Computed values

chalcopyrite ZnSnAs2, temperature: 300, bands: hse06, carriers: electrons, doping: 19 by AMSET without the carriers' screening of phonons (r2SCAN's bands fitted to HSE06's, with spin-orbit coupling) -> n-type carrier mobility at 300 K computed with AMSET 9890 cm2/V·s, AMSET electron mobility along the second-best axis at 300 K 9838 cm2/V·s, ratio of POP to total scattering rate for electrons in the pristine crystal at T = 300 K 95 %, polar optical phonon scattering rate of electrons in the pure crystal at 300 K 3.2 per ps, μn from AMSET at 300 K and 10¹⁹ electrons/cm³ 1698 cm2/V·s, electrical conductivity σ calculated with AMSET for 10¹⁹ cm⁻³ electron doping at 300 K 2721 S/cm
rhombohedral ordered ZnSe0.75S0.25 in R3m, no. 160 by AMSET without the carriers' screening of phonons (r2SCAN's bands fitted to HSE06's, with spin-orbit coupling) -> n-type carrier mobility at 300 K computed with AMSET 383 cm2/V·s, n-type PF_max at 300 K calculated with AMSET 2.8 μW/(cm K²), AMSET thermopower at n = 10¹⁹ cm⁻³ and T = 300 K -99 μV/K, maximum n-type thermoelectric figure of merit at 300 K for an assumed κL 0.08, AMSET electron mobility along the second-best axis at 300 K 392 cm2/V·s, polar optical phonon scattering rate of electrons in the pure crystal at 300 K 27.4 per ps
cubic Na3LaO3 in Pm-3m, no. 221, temperature: 300, carriers: electrons, doping: 19 by AMSET in r2SCAN with spin-orbit coupling -> n-type carrier mobility at 300 K computed with AMSET 61 cm2/V·s, AMSET thermopower at n = 10¹⁹ cm⁻³ and T = 300 K -157 μV/K, n-type PF_max at 300 K calculated with AMSET 3.2 μW/(cm K²)
monoclinic Cd3Se2S in Cc, no. 9 by AMSET without the carriers' screening of phonons (r2SCAN's bands fitted to HSE06's, with spin-orbit coupling) -> n-type carrier mobility at 300 K computed with AMSET 345 cm2/V·s, n-type PF_max at 300 K calculated with AMSET 2.5 μW/(cm K²), AMSET thermopower at n = 10¹⁹ cm⁻³ and T = 300 K -89 μV/K, maximum n-type thermoelectric figure of merit at 300 K for an assumed κL 0.07, AMSET electron mobility along the second-best axis at 300 K 338 cm2/V·s, polar optical phonon scattering rate of electrons in the pure crystal at 300 K 35.1 per ps
kesterite-type Ag2ZnGeS4 by AMSET without the carriers' screening of phonons (r2SCAN's bands fitted to HSE06's, with spin-orbit coupling) -> n-type carrier mobility at 300 K computed with AMSET 261 cm2/V·s, n-type PF_max at 300 K calculated with AMSET 3.1 μW/(cm K²), AMSET thermopower at n = 10¹⁹ cm⁻³ and T = 300 K -122 μV/K, maximum n-type thermoelectric figure of merit at 300 K for an assumed κL 0.09, AMSET electron mobility along the second-best axis at 300 K 249 cm2/V·s, polar optical phonon scattering rate of electrons in the pure crystal at 300 K 25.8 per ps
MgCdZn2Te4 in I-42m by AMSET (r2SCAN's bands fitted to HSE06's, with spin-orbit coupling) -> n-type carrier mobility at 300 K computed with AMSET 411 cm2/V·s, n-type PF_max at 300 K calculated with AMSET 6.5 μW/(cm K²), AMSET thermopower at n = 10¹⁹ cm⁻³ and T = 300 K -99 μV/K, maximum n-type thermoelectric figure of merit at 300 K for an assumed κL 0.16, AMSET electron mobility along the second-best axis at 300 K 411 cm2/V·s, polar optical phonon scattering rate of electrons in the pure crystal at 300 K 28.9 per ps
hexagonal NaSrP in P-62m, no. 189, temperature: 300, carriers: electrons, doping: 19 by AMSET in r2SCAN -> n-type carrier mobility at 300 K computed with AMSET 63 cm2/V·s, AMSET thermopower at n = 10¹⁹ cm⁻³ and T = 300 K -182 μV/K, n-type PF_max at 300 K calculated with AMSET 6.7 μW/(cm K²)
chalcopyrite CuGaSe2 in I-42d, no. 122, temperature: 300, bands: hse06, carriers: electrons, doping: 19 by AMSET without the carriers' screening of phonons (r2SCAN's bands fitted to HSE06's, with spin-orbit coupling) -> n-type carrier mobility at 300 K computed with AMSET 1222 cm2/V·s, AMSET electron mobility along the second-best axis at 300 K 1181 cm2/V·s, ratio of POP to total scattering rate for electrons in the pristine crystal at T = 300 K 95 %, polar optical phonon scattering rate of electrons in the pure crystal at 300 K 11.0 per ps, μn from AMSET at 300 K and 10¹⁹ electrons/cm³ 441 cm2/V·s, electrical conductivity σ calculated with AMSET for 10¹⁹ cm⁻³ electron doping at 300 K 706 S/cm; vs expt.: electron mobility 150 cm²/(V s) (single crystal, 5e+16 carriers per cm³, n-type, Ge-implanted, annealed at 400 C with Zn)
orthorhombic SrGeSe2 in Pmc2_1, no. 26 by AMSET without the carriers' screening of phonons (r2SCAN's bands fitted to HSE06's, with spin-orbit coupling) -> n-type carrier mobility at 300 K computed with AMSET 65 cm2/V·s, n-type PF_max at 300 K calculated with AMSET 3.3 μW/(cm K²), AMSET thermopower at n = 10¹⁹ cm⁻³ and T = 300 K -185 μV/K, maximum n-type thermoelectric figure of merit at 300 K for an assumed κL 0.09, AMSET electron mobility along the second-best axis at 300 K 55 cm2/V·s, polar optical phonon scattering rate of electrons in the pure crystal at 300 K 76.9 per ps
tetragonal Ag3CuIn4Te8 in P-4, no. 81 by AMSET without the carriers' screening of phonons (r2SCAN's bands fitted to HSE06's, with spin-orbit coupling) -> n-type carrier mobility at 300 K computed with AMSET 1564 cm2/V·s, n-type PF_max at 300 K calculated with AMSET 5.7 μW/(cm K²), AMSET thermopower at n = 10¹⁹ cm⁻³ and T = 300 K -67 μV/K, maximum n-type thermoelectric figure of merit at 300 K for an assumed κL 0.15, AMSET electron mobility along the second-best axis at 300 K 1585 cm2/V·s, polar optical phonon scattering rate of electrons in the pure crystal at 300 K 12.1 per ps
trigonal Ag2InAlO4 in P-3m1, no. 164, temperature: 300, carriers: electrons, doping: 19 by AMSET in r2SCAN -> n-type carrier mobility at 300 K computed with AMSET 162 cm2/V·s, AMSET thermopower at n = 10¹⁹ cm⁻³ and T = 300 K -166 μV/K, n-type PF_max at 300 K calculated with AMSET 4.5 μW/(cm K²)
orthorhombic Sr3CeS7 in Imm2, no. 44 by AMSET without the carriers' screening of phonons (r2SCAN's bands fitted to HSE06's, with spin-orbit coupling) -> n-type carrier mobility at 300 K computed with AMSET 1 cm2/V·s, n-type PF_max at 300 K calculated with AMSET 1.4 μW/(cm K²), AMSET thermopower at n = 10¹⁹ cm⁻³ and T = 300 K -496 μV/K, maximum n-type thermoelectric figure of merit at 300 K for an assumed κL 0.04, AMSET electron mobility along the second-best axis at 300 K 0.0 cm2/V·s, polar optical phonon scattering rate of electrons in the pure crystal at 300 K 212.8 per ps